r²SCAN gives Co2GeLaP [#107] a mean ρ_0 × λ over crystal directions of 14.73 10⁻¹⁶ Ω m², an ab-plane ρ × λ of 17.91 10⁻¹⁶ Ω m² and a ρ_0 × λ (∥ c) of 10.87 10⁻¹⁶ Ω m².

HSE predicts that NiTa3W2 [#123] has an elastic constant C33 of 388.8 GPa, an elastic constant C44 of 45.48 GPa, a Poisson's ratio (Voigt–Reuss–Hill average) of 0.378, a v_L (polycrystal) of 4.412 km/s, a v_t (polycrystal) of 1.953 km/s and a Debye temperature from elastic constants of 260.2 K.

GGA-PBEsol gives ThSeF2 [Pmmn] a lowest zone-center optical phonon frequency (negative if imaginary) of 72.01 cm-1, an average high-frequency dielectric constant of 6.222 and a long-wavelength refractive index n_∞ averaged over polarisation directions of 2.494.

PET-MAD-S 1.6+D3(BJ) (machine-learned potential) predicts that Bi2F2STe [#156] has a lowest zone-center optical phonon frequency (negative if imaginary) of 14.60 cm-1.

r²SCAN gives HfSbY [#129] an average volume per atom of 25.0 Å³ per atom.

HSE gives LuRuIrGa2 [I-4m2] (remark: without LO-TO splitting) a maximum zone-center phonon frequency (no LO-TO splitting) of 286 cm-1.

r²SCAN gives AlNbRu3Ti [#38] a formation energy per atom of -0.73 eV per atom.

HSE gives HfNi4Sb4TiZr [#82] a calculated energy band gap of 0.93 eV.